Computed values

DD-PBE0 on HSE06 geometries gives a hydrogen–vacancy defect pair (H_i–V_Si) in β-carborundum (3C polytype, charge 0, spin 3/2, about C3v symmetry, nucleus: H with 1 C at 1.10 Å, part of the defect, 2.54 Å from the atom with the most spin) (remark: a state with opposed spins is lower; not HSE06's ground state) an isotropic ¹H hyperfine coupling a of 5.04 MHz, an axial ¹H hyperfine coupling b (A∥ = a + 2b) of 2.73 MHz and a net spin on the atom (in its Voronoi cell) of 0.096 electrons.

HSE06 hybrid DFT predicts that C on B's site next to a vacancy of B in BN (F-43m) (in its lowest form at each charge) (remark: not checked against measurements) has a change in formation energy at a hydrostatic volume change of -1.5% (charge -1, Fermi level at the valence band top) of 7 meV, a change in formation energy at a hydrostatic volume change of +1.5% (charge -1, Fermi level at the valence band top) of -18 meV, a change in formation energy at -2% biaxial strain in the (001) plane in the most favourable orientation (charge -1, Fermi level at the valence band top) of -218 meV, a change in formation energy at +2% biaxial strain in the (001) plane in the most favourable orientation (charge -1, Fermi level at the valence band top) of -356 meV, a change in formation energy at -1% strain under uniaxial stress along [110] in the most favourable orientation (charge -1, Fermi level at the valence band top) of -108 meV and a change in formation energy at +1% strain under uniaxial stress along [110] in the most favourable orientation (charge -1, Fermi level at the valence band top) of -90 meV.

r2SCAN+rVV10 predicts that HfCl4 adsorbed on a full inhibitor layer of thiophene (bound by thiophene → C4H4S*; 2.5 per nm²) on bare (0001) face of ruthenium (1.57 nm² supercell) (remark: not checked against measurements) has a molecular adsorption energy (negative if bound) of -1.11 eV.

RPBE//rev-vdW-DF2 gives MoO2I2 adsorbed on Mo(110) with an C precoverage of 8.9 nm⁻² (surface cell area 1.12 nm²) (remark: the same calculation in rev-vdW-DF2 missed its lab check on clean surfaces; the surface itself rearranges; the layer rearranges into a higher form than its reference, and a lower one may exist; it may split as it lands; the layer has a lower arrangement that the search missed; may include a further rebuilding of the surface) an adsorption energy (negative if bound) of -4.48 eV.

r2SCAN+rVV10 gives a single W adatom on W(110) with Mg in a quarter of its top layer (remark: the added element's arrangement is assumed) a distance to the nearest W atom (at its lowest site) of 2.48 Å, a height above the clean surface's outermost atom (at its lowest site) of 1.12 Å, a Bader charge (at its lowest site) of -0.52 e and a magnitude of its Hirshfeld spin moment (at its lowest site) of 0.00 μB.

HSE06 ΔSCF on r2SCAN+rVV10 geometries predicts that a Cl atom (bonded to Si, and to Hf of the surface) of intact adsorbed SiMe3Cl on fluorinated monoclinic HfO2(-111) surface (18.3 F/nm²) (coverage = 0.76/nm2) (remark: its lab check passed, but had no case like this; the surface is metastable, as it has a lower form; a bond of the surface opens) has a core-level Cl 2p3/2 binding energy (from the vacuum level of the adsorbate-free surface, calibrated to one measured line) of 206.86 eV.

r2SCAN+rVV10 gives the band of the symmetric Hf-Cl stretch of Cl bonded to Hf (mixed with the motion of the slab's own bonds; one mode per cell) at the reacting site after the step O-H* + HfCl4 → O-HfCl3* + HCl on hydroxylated MgO(111), with 13.1 bridging OH per nm² (cell area 0.9 nm²) (remark: not checked against measurements; the product may have lower forms; less sure, as it couples to atoms that were held) an infrared intensity (per cell, field normal to the surface) of 41 km/mol.

rev-vdW-DF2 predicts that the band of the rock of CH3 bonded to N (mixed with the antisymmetric deformation of CH3 bonded to N; the highest in wavenumber of 4 such; one mode per cell) at the reacting site after the step N-H* + SiMe2(NMe2)2 → N-SiMe2(NMe2)* + HNMe2 on β-Si3N4(0001) surface terminated with 6.0 NH2 and 6.0 NH per nm² (cell area 1.5 nm²) (remark: not checked against measurements; the product may have lower forms) has an infrared intensity (per cell, field normal to the surface) of 9.8 km/mol.

scalar-relativistic r2SCAN predicts that an isolated system of one neutral rhenium atom and one neutral gold atom (pair potential normalized to the Coulomb repulsion of the bare nuclei, lowest electronic state obtained) (remark: not checked against measurements) has a screening function (0.45 Å apart) of 0.0410, a screening function (0.5 Å apart) of 0.0319, a screening function (0.6 Å apart) of 0.0195, a screening function (0.7 Å apart) of 0.0126, a screening function (0.8 Å apart) of 0.00828 and a screening function (0.9 Å apart) of 0.00552.

a collision-limit estimate on CCSD(T)//PBE0-D3(BJ) predicts that the gas-phase reaction Rh(acac)(C4H6) → Rh(acac) + butadiene (C4H6: butadiene, acac: acetylacetonato) (remark: not checked against measurements; a ground state's spin is unsure) has a log10 of an upper bound on the high-pressure rate constant in s⁻¹ (200 °C) of -16.1, a log10 of an upper bound on the high-pressure rate constant in s⁻¹ (300 °C) of -9.8 and a log10 of an upper bound on the high-pressure rate constant in s⁻¹ (400 °C) of -5.3.

PBE0-D3(BJ)//ωB97X-D3(BJ) predicts that the gas-phase dissociation Ta(NtBu)H2 → Ta(NtBu)H + H (remark: not checked against measurements; a ground state's spin is unsure; lacks the spin-orbit correction) has a bond dissociation energy at 0 K of 3.27 eV.

r2SCAN-D4//ωB97X-D3(BJ) predicts that the gas-phase dissociative electron attachment e⁻ + NiClBr → NiCl + Br⁻ (remark: not checked against measurements) has a thermochemical threshold energy at 0 K of 0.44 eV.

LC-ωPBE-D3(BJ)/SMD//B3LYP-D4 with no outer waters gives the substitution step from [GeF4(OH)(H2O)]⁻ to [GeF5(H2O)]⁻ in water (HF consumed, H2O released) (remark: not checked against measurements, and ωB97M-V/SMD's mean absolute error on binding constants is 8.1 log units) a log10 of the equilibrium constant at 25 °C of 7.0.

rev-vdW-DF2//r2SCAN+rVV10 gives the reaction O-Hf(NEtMe)(OH)2* + H2O → O-Hf(OH)3* + HNEtMe (co-reactant's ligand exchange; following O-H* + Hf(NEtMe)4 → O-Hf(NEtMe)3* + HNEtMe and then O-Hf(NEtMe)3* + H2O → O-Hf(NEtMe)2(OH)* + HNEtMe and then O-Hf(NEtMe)2(OH)* + H2O → O-Hf(NEtMe)(OH)2* + HNEtMe; the grafted Hf is bonded to one O and one OH of the surface) on α-cristobalite SiO2(101) terminated by 4.9 non-geminal single silanol groups per nm² (1.63 nm² surface cell) (remark: not checked against measurements) an adsorption energy before reaction (negative if bound) of -0.61 eV, a reaction energy (from the separated reactants to the separated products) of -0.53 eV, a reaction energy (from the separated reactants to the adsorbed products, before desorption) of -1.50 eV and a desorption energy of the gaseous product of 0.96 eV.

r2SCAN meta-GGA gives a Ga atom (bonded to 4 O; 2.93 Å from the defect) at interstitial H (charge -1; as H on metal; nearest metals Zn at 1.6 Å, Ga at 2.0 Å, Zn at 2.2 Å, Zn at 2.8 Å and Ga at 2.9 Å) in amorphous InGaZnO4 quenched at 3 K/ps (remark: such values missed their lab check; a learned potential made the glass; usually not the lowest form at this charge) a quadrupole coupling C_Q of ⁷¹Ga of -13.7 MHz and a field-gradient asymmetry η of 0.83.

r2SCAN+rVV10 on rescaled PBEsol geometries gives the (553) surface of iridium (Ir) (Fm-3m) (stepped surface with (111) terraces, unreconstructed) (remark: not checked against measurements) a work function of 5.32 eV. In experiments on Ir (fcc (A1), Fm-3m), the work function is 5.4 eV.

optB88-vdW//rev-vdW-DF2 predicts that the reaction NH2* → NH* + H* on Rh(111) precovered with 7.9 NH per nm² (surface cell area 1.01 nm²) (remark: the same calculation in rev-vdW-DF2 missed its lab check on clean surfaces' barriers; the layer rearranges into a higher form than its reference, and a lower one may exist; the barrier may be too high, as the path starts above the reactants' lowest state) has an activation barrier from the adsorbed reactant of 1.53 eV.

HSE06 hybrid DFT predicts that a copper-on-zinc substitution (CuZn) in wurtzite zinc monoxide (charge 0, spin 1/2, about Cs symmetry, nucleus: Cu with 4 O at 1.89 to 2.01 Å, part of the defect and with the most spin) (remark: its structure isn't quite that of the measured centre) has a net spin on the atom (in its Voronoi cell) of 0.811 electrons, a net s spin on the atom (in its PAW sphere) of 0.007 electrons, a net p spin on the atom (in its PAW sphere) of 0.009 electrons and a net d spin on the atom (in its PAW sphere) of 0.780 electrons.

ωB97M-V//PBE0-D3(BJ) predicts that the gas-phase reaction [In(OMe)3]2 → 2 In(OMe)3 (remark: not checked against measurements) has a dissociation enthalpy at 298 K of 230.1 kJ/mol, a Gibbs energy of reaction at 298 K and 1 bar of 173 kJ/mol, a Gibbs energy of reaction at 500 K and 1 bar of 133 kJ/mol and a Gibbs energy of reaction at 700 K and 1 bar of 96 kJ/mol.

r2SCAN meta-GGA gives Y2Rh3Ge (R-3m) (r²SCAN geometry) a product ρλ of resistivity and mean free path (constant mean free path, along a) of 20.1 ×10⁻¹⁶ Ω m², a product ρλ of resistivity and mean free path (constant mean free path, along c) of 8.17 ×10⁻¹⁶ Ω m² and a product ρλ of resistivity and mean free path (constant mean free path, from the conductivity's mean over directions) of 13.5 ×10⁻¹⁶ Ω m².

ωB97X-D3(BJ) predicts that gaseous InH2I⁺ (doublet, cation of: dihydridoiodoindium) has a In-H distance (center to ligand) of 1.669 Å, a In-I distance of 2.882 Å, a H-In-H angle of 159 degrees and a H-In-I angle of 100 degrees.

r2SCAN+rVV10 predicts that the reaction Mo(CO)6 → Mo(CO)5* + CO at a full inhibitor layer of methanesulfonic acid (bound by MeSO3H + OH* → CH3SO3* + H2O; 3.6 per nm²), less one molecule per cell, on amorphous Al2O3 with 7.2 OH per nm² (1.11 nm² cell) (remark: not checked against measurements; from a constrained structure, not a true saddle; one patch of a glass that a learned potential made; the slab has a lower form) has a transition-state energy (relative to the separated reactants) of 1.11 eV and an activation barrier (from the adsorbed state) of 1.86 eV.

RPBE//rev-vdW-DF2 gives BH2OCH(CH2N(CH3)2)(CH3)* → dmap* + BH2* on Ni(111) (dmap: 1-dimethylamino-2-propoxide) (remark: not checked against measurements) a reaction energy (each species adsorbed separately) of 0.53 eV.

r2SCAN on r2SCAN+rVV10 geometries predicts that a C atom (in C2H6N; bonded to 3 H and N; 1.7 Å above the adsorbate-free surface's top heavy atom) of reacted Sn(NMe2)4 (split into C6H18N3Sn (on Si) and C2H6N (on Si)) on unpassivated silicon (100) in the p(2×2) tilted-dimer structure (coverage = 0.85/nm2) (remark: other products may be lower) has a Bader charge of C (ground state) of 0.39 e, a Bader charge of C (with the core hole, counting its charge) of -0.77 e and an adsorbate's gain of Bader electrons with the core hole (which overstates the charge transfer) of 0.17.

LAK on r2SCAN geometries predicts that an In atom (neighbours O at 2.04, 2.11, 2.16, 2.16 and 2.18 Å; nearest metal Ga at 3.09 Å; 2.27 Å from the defect) at an O vacancy (charge +1; the missing O was bonded to 2 In and 2 Ga; nearest metals In at 1.8 Å, Ga at 2.0 Å, In at 2.3 Å, Ga at 2.8 Å and Ga at 3.4 Å) in In-Ga-O in the amorphous phase (In:Ga at. ratio 2:1) (remark: not checked against measurements; a learned potential made the glass; it may ionize in a larger cell; the isotropic part lacks core polarization; this form is never the stable one in HSE06) has an isotropic ¹¹⁵In hyperfine coupling of 314 MHz, a principal ¹¹⁵In hyperfine value (smallest in size) of 293 MHz, a principal ¹¹⁵In hyperfine value (middle in size) of 294 MHz and a principal ¹¹⁵In hyperfine value (largest in size) of 354 MHz.

harmonic transition-state theory on rev-vdW-DF2 gives the splitting of surface-bound SiH4 into adsorbed SiH3 and one hydrogen adatom on the silicon-terminated (112) face of tetragonal MoSi2 precovered with 14.5 fluorine atoms per square nanometer (surface cell area 1.24 nm²) (remark: this method missed its lab check on clean surfaces' barriers; the surface itself rearranges; the layer has a lower arrangement that the search missed; the barrier may be too high, as the path starts above the reactants' lowest state; the saddle has no imaginary mode on a rigid slab; the layer rearranges into a higher form than its reference, and a lower one may exist; may include a further rebuilding of the surface) a log10 of the forward rate constant in s⁻¹ (200 °C) of -1.9, a log10 of the forward rate constant in s⁻¹ (300 °C) of 0.3 and a log10 of the forward rate constant in s⁻¹ (400 °C) of 1.8.

DFT-LDA predicts that Sc-doped wurtzite AlN with Sc on 25% of cation sites ((0001)-oriented film at +1% epitaxial strain, biaxial, one Al36Sc12N48 special quasirandom structure, uniform switching through the hexagonal layered (h-BN-type) phase) (remark: not checked against measurements) has a switching barrier of 170.3 meV per formula unit and an energy of the reversed state relative to the start, with the dopants left in place of 3.5 meV per formula unit.

LC-ωPBE-D3(BJ)/SMD//B3LYP-D4 gives H3O⁺-mediated Si–N hydrolysis in the SiN_x cluster model Si(NH2)2F-NHSiH3 in aqueous acid (associative attack at 1 molar etchant, with 3 more water molecules included explicitly) (remark: this method missed its lab check) a Gibbs energy of the fourth transition state relative to the separated reactants (Si-O forms, 25 °C) of -38.8 kJ/mol, a Gibbs energy of the fourth intermediate relative to the separated reactants (adduct, 25 °C) of -54.4 kJ/mol, a Gibbs energy of the fifth transition state relative to the separated reactants (3 H transfers, 25 °C) of -36.7 kJ/mol, a Gibbs energy of the fifth intermediate relative to the separated reactants (adduct, 25 °C) of -98.2 kJ/mol, a Gibbs energy of the sixth transition state relative to the separated reactants (Si-N breaks, 25 °C) of -66.7 kJ/mol and a Gibbs energy of the product complex relative to the separated reactants (25 °C) of -99.6 kJ/mol.

r2SCAN meta-GGA predicts that substitutional osmium (OsC) in carbon (C) (Fd-3m) (spin state with total moment 0 μB for defect charge 0 and 1 μB for defect charge -1) (remark: one charge would lose its carrier to a band; such energies were too low in their lab check) has a vertical photoionization energy (electron release from charge -1) of 0.09 eV and a vertical emission energy if radiative (hole capture at charge -1) of 4.27 eV.

rev-vdW-DF2//r2SCAN+rVV10 gives the ligand transfer F* + SiHCl(CH3)2 → Cl* + SiHF(CH3)2, which hands Cl to a top Al atom (originally bonded to 5 F) on surface site with coordination number 5 on α-AlF3(01-12) (1.92 nm² surface cell) (remark: r2SCAN+rVV10 missed its lab check on barriers; the ligand ends on another atom) an overall barrier (largest rise from any state to a later one, desorption included) of 0.91 eV.

PBE0-D3(BJ)/SMD//B3LYP-D4 predicts that Si–Ge bond cleavage in SiH(GeH3)F-GeH3 (a cluster model of SiGe) by F⁻ in aqueous solution (associative attack at 1 molar etchant, with 3 more water molecules included explicitly) (remark: this method missed its lab check) has a Gibbs energy of the product complex relative to the separated reactants (25 °C) of -59.7 kJ/mol.

scalar-relativistic PBE0 gives an isolated pair of neutral Lu and W atoms (lowest electronic state found, relative to the separate atoms) (remark: not checked against measurements; lacks spin-orbit coupling, which matters here) an interaction energy (1.1 Å apart) of 154.0 eV, an interaction energy (1.2 Å apart) of 94.20 eV, an interaction energy (1.3 Å apart) of 58.03 eV, an interaction energy (1.4 Å apart) of 35.30 eV, an interaction energy (1.5 Å apart) of 21.10 eV and an interaction energy (1.6 Å apart) of 12.40 eV.